Compound	Symmetry	Case	Functional	Surface energy [J/m2]
TeI3Cl	Pmn2_1	(110)-oriented surface	r²SCAN+rVV10	0.13